Calculated properties

Calculations on LaCu2Ni3 (P6/mmm, hexagonal) with PET-OMat-S (machine-learned potential) yield a ΔE_mix vs. P6/mmm LaNi5 and P6/mmm LaCu5 of -26.30 meV/atom.